Computed values

compound; symmetry; system; functional; remark; result; experiment
TiSnO4(010) slab; Cmmm; film 10.0 angstroms in thickness; DFT-LDA; -; EA 5.91 eV; -
WTe2; Pmn21; -; DFT (PBEsol); doubtful: it includes the strain energy of another functional's geometry; formation enthalpy -0.02 eV atom⁻¹; formation enthalpy = -38 kJ/mol, or -0.131 eV/atom (single crystal, 298.15 K, fluorine combustion calorimetry)
Zr2TiN3; Immm; -; DFT (PBE); -; formation enthalpy -1.71 eV atom⁻¹; -
tetragonal WSi2(101) slab; -; film 6.0 angstroms in thickness; DFT (PBE); -; E_vac − EF 4.99 eV; WSi2 (I4/mmm): work function = 4.62 eV
γ-PtBi2; -; substitutional lead on the bismuth site (Pb_Bi) (site 1 of 3), 16.7% Pb doping; DFT (r2SCAN); -; average DOS within approximately ±0.4 eV of the Fermi level 0.387 states/eV per atom; -
InAlN2(11-20) slab; P3m1; film 9.9 angstroms in thickness; PET-OMat-S (machine-learned potential); -; E_surf 1.30 J/m2; -
Ni; -; (111) film, about 10 Å thick; DFT-LDA; -; total magnetic moment per atom 0.63 μ_B/atom; -
In2CO; R3m; -; DFT (PBE); -; "a 3.678 angstrom; lattice parameter c 17.54 angstrom"; -
Li2Mg3As2S; P4/mmm; neutral magnesium vacancy (V_Mg) (6-fold site), 32-atom cell, μi = μi(pure element); DFT (PBE); doubtful; E_form 2.47 eV; -
Ti2Co3GeSi3; Amm2; -; DFT-LDA; doubtful: it includes the strain energy of another functional's geometry; formation enthalpy -0.51 eV atom⁻¹; -
In3Sb3Se2STe6; -; sheet; BLYP; doubtful; ionization potential 5.64 eV; -
Mg4ZnO5; R-3m; neutral oxygen vacancy (V_O) (site 3 of 3), 40-atom cell, μi = μi(pure element); PBEsol+D3(BJ); doubtful: it includes the strain energy of another functional's geometry; E_form 7.35 eV; -
Hf2Ta3C5; C2/m; neutral tantalum vacancy (V_Ta) (site 2 of 2), 30-atom cell, μi = μi(pure element); DFT (PBE); -; E_form 4.51 eV; -
Sc4AlN5; I4/m; (110) surface, 9.8 Å film; DFT (PBEsol); -; "average distance from each atom to its closest neighbor 2.086 angstrom; film thickness measured between the outermost atomic centers 8.616 angstrom; shortest interatomic distance d_min 1.980 angstrom"; -
HfN(10-10) slab; P63/mmc; film 8.2 angstroms in thickness; DFT-LDA; doubtful: it includes the strain energy of another functional's geometry; E_surf 2.58 J/m2; -
TiNb2Al9; C2/m; neutral niobium vacancy (V_Nb), 36-atom cell, μi = μi(pure element); DFT (PBEsol); -; E_form 2.67 eV; -